Calculated properties

Compound & Space group & System & Method & Ionisation energy [eV] \\
\hline
PtSe$_{6}$Sn$_{2}$ & R-3, #148 & 2D sheet, 2L & LDA & 5.9 \\
In$_{4}$P$_{4}$SZn(11-20) surface & R3m, #160 & 6.2-Å-thick slab & r²SCAN & 5.5 \\
MgPb3SnS5 & R3m & (11-20) surface, 6.1 Å film & TASK & 4.2 \\
CuH$_{2}$K(110) surface & C2/m, #12 & 8.3-Å-thick slab & r²SCAN & 3.3 \\